[HSE06@PBE] (10-10)-oriented 2H-gallium arsenide surface, slab thickness = 6.9 Å: conduction band minimum below the vacuum level = 3.61 eV; vs experiment: GaAs (F-43m): electron affinity 4.07 eV (300 K)
[PBEsol] W2Mo in P-3m1: density of electronic states g(E) within roughly 0.2 eV on either side of the Fermi level = 0.497 states/eV per atom, mean Fermi speed = 7.952 10⁵ m/s